DFT results

PBEsol on HSE06 geometries gives a S(O)-Va(O) pair in monoclinic HfO2 (charge -1, spin 1/2, on the O site with 3 Hf at a mean 2.08 Å and the O site with 3 Hf at a mean 2.08 Å, about C1 symmetry, nucleus: Hf with 5 O at 2.12 to 2.37 Å and 1 S at 2.37 Å, with the most spin) (remark: hardly checked against measurements for such a metal; this charge is never the stable one; the orbital term is left out, and may be large; the isotropic part lacks core polarization) an isotropic ¹⁷⁷Hf hyperfine coupling a of 13.9 MHz and an axial ¹⁷⁷Hf hyperfine coupling b (A∥ = a + 2b) of -6.75 MHz.